DFT results

DFT (LDA) predicts that BrCl3I2Ti2 [Pm] (remark: doubtful: it includes the strain energy of another functional's geometry) has an enthalpy of mixing ΔH_mix from the Cmcm end members TiBr2I and TiCl2I of 1.579 meV per atom.